| Compound | System | Method | Remark | Initial-state O 1s core-level shift (CLS) from the mean O binding energy in the defect-free film [eV] | Initial-state O 1s core-level shift (CLS) from the same atom's binding energy in the pristine structure [eV] |
|---|---|---|---|---|---|
| InGaZnO$_{4}$ quenched into the amorphous state at 3 K ps⁻¹ | O atom (bonded to 2 Ga and 1 Zn; 3.74 Å from the defect) at an O vacancy holding two H (charge 0; as two H on metals; the missing O was bonded to 1 In, 1 Ga and 1 Zn; nearest metals Zn at 2.1 Å, In at 2.1 Å, Zn at 2.7 Å, Ga at 3.0 Å and Ga at 3.1 Å) | r2SCAN | not checked against measurements; a learned potential made the glass; with the core hole its sign may differ | -0.10 | 0.04 |
| indium gallium oxide (amorphous, 1 In per 5 Ga) | O atom (bonded to 3 Ga; 3.36 Å from the defect) at interstitial H (charge +1; as a hydroxyl; nearest metals Ga at 2.4 Å, Ga at 2.6 Å, In at 2.7 Å, Ga at 2.9 Å and Ga at 3.6 Å) | r2SCAN | not checked against measurements; a learned potential made the glass; without the cell's charged background, about 0.2 eV higher per unit of positive charge; with the core hole its sign may differ | -0.17 | 0.05 |
| non-crystalline In–Ga–Zn oxide with [In]:[Ga]:[Zn] = 2:1:1 | O atom (bonded to 1 In and 2 Ga; 3.88 Å from the defect) at interstitial H (charge +1; as a hydroxyl; nearest metals In at 2.6 Å, In at 2.7 Å, In at 2.7 Å, Zn at 2.8 Å and Ga at 3.2 Å) | r2SCAN | not checked against measurements; a learned potential made the glass; without the cell's charged background, about 0.2 eV higher per unit of positive charge; with the core hole its sign may differ | 0.60 | 0.15 |
| amorphous Ga2O3 | O atom (bonded to 3 Ga; 3.75 Å from the defect) at an O vacancy (charge +2; the missing O was bonded to 3 Ga; nearest metals Ga at 1.9 Å, Ga at 2.1 Å, Ga at 2.3 Å, Ga at 3.0 Å and Ga at 3.1 Å) | r2SCAN | not checked against measurements; a learned potential made the glass; includes a lasting rearrangement of the glass; without the cell's charged background, about 0.2 eV higher per unit of positive charge; with the core hole its sign may differ | -0.88 | -0.22 |
| indium zinc oxide (amorphous, 1 In per 1 Zn) | O atom (bonded to 1 In and 3 Zn; 3.38 Å from the defect) at an O vacancy (charge +2; the missing O was bonded to 1 In and 3 Zn; nearest metals Zn at 2.0 Å, Zn at 2.2 Å, Zn at 2.5 Å, In at 2.6 Å and Zn at 3.4 Å) | r2SCAN | not checked against measurements; a learned potential made the glass; without the cell's charged background, about 0.2 eV higher per unit of positive charge; with the core hole its sign may differ | 0.52 | 0.33 |
| non-crystalline In–Ga–Zn oxide with [In]:[Ga]:[Zn] = 1:1:2 | O atom (bonded to 2 In and 1 Ga; to 3 In and 1 Ga without the defect; 3.40 Å from the defect) at an O vacancy (charge 0; the missing O was bonded to 3 In and 1 Zn; nearest metals In at 1.8 Å, Zn at 1.8 Å, In at 2.2 Å, In at 2.9 Å and Zn at 3.7 Å) | r2SCAN | not checked against measurements; a learned potential made the glass; with the core hole its sign may differ | 0.61 | -0.10 |
| non-crystalline In–Ga–Zn oxide with [In]:[Ga]:[Zn] = 10:1:1 | O atom (bonded to 2 In and 2 Zn; 3.34 Å from the defect) at interstitial H (charge -1; as a hydroxyl; nearest metals Zn at 2.5 Å, In at 2.6 Å, In at 2.7 Å, In at 3.4 Å and In at 3.6 Å) | r2SCAN | not checked against measurements; a learned potential made the glass; it may ionize in a larger cell; metals trap two of the electrons, and in HSE06 such forms are almost never as stable as charge +1; includes a lasting rearrangement of the glass; without the cell's charged background, about 0.2 eV higher per unit of positive charge; with the core hole its sign may differ | -0.25 | -0.01 |
| non-crystalline In–Ga–Zn oxide with [In]:[Ga]:[Zn] = 5:1:6 | O atom (bonded to 4 Zn; 3.09 Å from the defect) at an O vacancy holding one H (charge +1; as H on metal; the missing O was bonded to 2 In and 2 Zn; nearest metals Zn at 2.2 Å, In at 2.2 Å, Zn at 2.6 Å, Zn at 2.6 Å and In at 2.7 Å) | r2SCAN | not checked against measurements; a learned potential made the glass; without the cell's charged background, about 0.2 eV higher per unit of positive charge; with the core hole its sign may differ | 0.17 | 0.08 |
| indium zinc oxide (amorphous, 1 In per 2 Zn) | O atom (bonded to 4 In; 2.68 Å from the defect) at an O vacancy holding one H (charge -1; as H on metal; the missing O was bonded to 1 In and 2 Zn; nearest metals Zn at 1.8 Å, Zn at 2.0 Å, In at 2.2 Å, In at 3.2 Å and Zn at 3.3 Å) | r2SCAN | not checked against measurements; a learned potential made the glass; it may ionize in a larger cell; metals trap two of the electrons, and in HSE06 such forms are almost never as stable as charge +1; without the cell's charged background, about 0.2 eV higher per unit of positive charge; with the core hole its sign may differ | -0.17 | -0.23 |
| amorphous In-Ga-Zn oxide (In:Ga:Zn = 3:2:1) | O atom (of a hydroxyl; neighbours Ga at 2.15 Å (which has 6 O), In at 2.26 Å (5 O), In at 2.40 Å (5 O); H at 0.998 Å; 1.0 Å from the defect) at interstitial H (charge -1; as a hydroxyl; nearest metals Ga at 2.4 Å, Zn at 2.6 Å, In at 2.7 Å, Ga at 2.8 Å and In at 2.9 Å) | r2SCAN | not checked against measurements; a learned potential made the glass; it may ionize in a larger cell; metals trap two of the electrons, and in HSE06 such forms are almost never as stable as charge +1; without the cell's charged background, about 0.2 eV higher per unit of positive charge; with the core hole its sign may differ | 0.58 | 0.96 |
| non-crystalline In–Ga–Zn oxide with [In]:[Ga]:[Zn] = 2:3:1 | O atom (bonded to 1 In and 2 Ga; 3.66 Å from the defect) at interstitial H (charge -1; as a hydroxyl; nearest metals Ga at 2.5 Å, Ga at 2.7 Å, In at 2.8 Å, In at 3.0 Å and Ga at 3.2 Å) | r2SCAN | not checked against measurements; a learned potential made the glass; it may ionize in a larger cell; metals trap two of the electrons, and in HSE06 such forms are almost never as stable as charge +1; without the cell's charged background, about 0.2 eV higher per unit of positive charge; with the core hole its sign may differ | 0.18 | -0.26 |
| non-crystalline In–Ga–Zn oxide with [In]:[Ga]:[Zn] = 3:1:2 | O atom (bonded to 2 In, 1 Ga and 1 Zn; 3.80 Å from the defect) at interstitial H (charge -1; as a hydroxyl; nearest metals In at 2.6 Å, In at 2.6 Å, Ga at 2.7 Å, Zn at 2.8 Å and In at 3.1 Å) | r2SCAN | not checked against measurements; a learned potential made the glass; it may ionize in a larger cell; metals trap two of the electrons, and in HSE06 such forms are almost never as stable as charge +1; without the cell's charged background, about 0.2 eV higher per unit of positive charge; with the core hole its sign may differ | -0.18 | -0.31 |